| compound | space group | system | functional | formation energy [eV per atom] |
|---|---|---|---|---|
| Pb2Ta2O7 | C2 | - | DFT-r2SCAN | -2.48 |
| (CO2)(SO2F2) | Cmm2 | - | r2SCAN+rVV10 | -1.55 |
| Zn3SeS2 | Imm2 | - | DFT-r2SCAN | -0.93 |
| La3ThW6O24 | P1 | spin-unpolarized | DFT-HSE06 | -2.68 |
| Li2Be8C3N2 | R-3m | - | DFT-r2SCAN | -0.56 |
| Ag4Au2Ga3Al3O12 | C2/m | - | DFT-HSE06 | -1.63 |
| Fe5Al3 | Im-3m | - | DFT-r2SCAN | -0.13 |
| Na2La2Cu(BO3)3 | Ima2 | - | DFT-r2SCAN | -2.70 |